Simulation summary

Q: What does PBE+D3(BJ) give for a sheet of HfSTe [P63mc] (1 layer)?
A: The electron affinity is 5.17 eV.

Task: estimate the optB86b-vdW result for the (11-20) facet of trigonal Li$_{2}$Si$_{3}$Zn [P3m1, trigonal] (t$_{film}$ = 4.1 Å).
Answer: electron affinity 3.80 eV

In the lab, Sn2S3 (Pnma) shows an electron affinity of 3.56 eV (single crystal, 300 K, XPS and IPES).
Task: estimate the PBEsol result for the (010) surface of ottemannite Sn2S3 [Pnma] (7.6 Å film).
Answer: electron affinity 4.17 eV

Q: What does r²SCAN+rVV10 give for the (110) surface of zinc-blende SiGe [F-43m] (21.8 Å film, hydrogen-capped)?
A: The electron affinity is 3.58 eV.

Q: What does AM05 give for the (11-20) facet of trigonal Al$_{2}$GaP$_{3}$ [P3m1, trigonal] (t$_{film}$ = 7.8 Å)?
A: The electron affinity is 4.10 eV.

As measured, GaP (F-43m) has an electron affinity of 4 eV (300 K).
Q: What does PBE give for the (10-10) facet of wurtzite GaP [P6$_{3}$mc, hexagonal] (t$_{film}$ = 6.6 Å)?
A: The electron affinity is 3.82 eV.

Task: estimate the r²SCAN+D3(BJ) result for the (11-20) surface of Al3P2As [P3m1] (9.8 Å film).
Answer: electron affinity 4.64 eV

Task: estimate the LDA result for the (11-20) facet of trigonal AlAs$_{2}$Ga$_{2}$Sb [P3m1, trigonal] (t$_{film}$ = 8.2 Å).
Answer: electron affinity 4.26 eV

Task: estimate the optB86b-vdW result for a (111) film of Ag2O (about 8 Å thick).
Answer: electron affinity 4.59 eV

Q: What does HSEsol give for the (11-20) surface of In2AlSb2As [P3m1] (8.9 Å film)?
A: The electron affinity is 3.84 eV.

Q: What does rev-vdW-DF2 give for the (11-20) facet of trigonal ordered Hg$_{0.5}$Zn$_{0.5}$S [P3m1, trigonal] (t$_{film}$ = 6.0 Å)?
A: The electron affinity is 4.46 eV.

Q: What does LDA give for the (110) surface of zinc-blende HgSe [F-43m] (8.7 Å film)?
A: The electron affinity is 5.01 eV.